{"formula": "KMgZn3Bi3", "sg": "R3m", "xc": "DFT (r2SCAN)", "remark": "doubtful: the cell and its end members may not have kept one structure", "excess enthalpy over a mechanical mixture of R-3m KMg4Bi3 and R-3m KZn4Bi3 [meV per atom]": -11.19}
{"formula": "KMg3ZnBi3", "sg": "R3m", "xc": "DFT (r2SCAN)", "remark": "doubtful: the cell and its end members may not have kept one structure", "excess enthalpy over a mechanical mixture of R-3m KMg4Bi3 and R-3m KZn4Bi3 [meV per atom]": 11.34}